Calculated properties

According to G0W0@ωB97X-D3(BJ)//ωB97X-D3(BJ), gaseous Se(SH) (name: (sulfanyl)selenium) (remark: not checked against measurements) has a binding energy of occupied level 7 (counted from the highest, with levels of like energy grouped) of 12.8 eV, a binding energy of occupied level 8 (counted from the highest, with levels of like energy grouped) of 14.9 eV, a binding energy of occupied level 9 (counted from the highest, with levels of like energy grouped) of 19.9 eV, a binding energy of occupied level 10 (counted from the highest, with levels of like energy grouped) of 20.7 eV and a binding energy of occupied level 11 (counted from the highest, with levels of like energy grouped) of 24.6 eV.